Simulation summary

Task: estimate the r²SCAN result for an O atom (bonded to 2 In and 1 Zn; 3.22 Å from the defect) at an O vacancy holding one H (charge +1; as H on metal; the missing O was bonded to 2 In and 1 Ga; nearest metals Ga at 1.8 Å, In at 2.2 Å, In at 3.0 Å, Ga at 3.7 Å and Ga at 3.7 Å) in amorphous InGaZnO4 (a-InGaZnO4) (remark: not checked against measurements; a learned potential made the glass; without the cell's charged background, about 0.2 eV higher per unit of positive charge; with the core hole its sign may differ).
Answer: O 1s binding energy shift without final-state effects, relative to the O average in the defect-free film -0.32 eV and initial-state ΔBE(O 1s) vs. the same atom without the defect 0.30 eV